| Crystal | Symmetry | System | Functional | Result | observed |
|---|---|---|---|---|---|
| In3Sr | P63/mmc | (0001) surface, 7.5 Å film | PBEsol | mean nearest-neighbour distance 3.180 Å; film thickness (nucleus to nucleus) 5.343 Å; shortest interatomic distance 3.111 Å | - |
| ordered InP0.5As0.5 | R3m | Sn substitutional on As, 1 out of 7 | PBE | a-axis lattice constant 4.300 Å; lattice parameter c 21.35 Å; average of the 4 shortest interatomic distances from the doping site 2.781 Å; relative change in volume per atom 1.720 % | - |
| cuprite Cu2O | - | - | PBEsol | a-axis lattice constant 4.224 Å; density 6.307 g/cm^3; mean nearest-neighbour distance 1.829 Å; shortest interatomic distance 1.829 Å | a = 4.267 Å, density 6 g/cm³ (cubic) |
| InGa2Al3As6 | Cm | - | GFN1-xTB (tight binding) | mean atomic volume 23.0 Å³ per atom | - |